Task: estimate the DD-PBE0 on HSE06 geometries result for F on O's site next to Sc on Hf's site in HfZrO4 (Pc) (polar orthorhombic phase, Hf and Zr in alternate (001) planes, charge +1, spin 1/2, on the O site with 2 Hf and 1 Zr at a mean 2.11 Å, about C1 symmetry, nucleus: Sc with 6 O at 2.07 to 2.25 Å and 1 F at 2.15 Å, part of the defect, 2.25 Å from the atom with the most spin) (remark: a lower, rearranged state exists).
Answer: N↑ − N↓ in the atom's Voronoi cell -0.008 electrons